Calculated properties

Calculations on monoclinic KFeO2 (Cc, #9) with DFT (r2SCAN) yield a net spin moment of 0.0 μB per atom.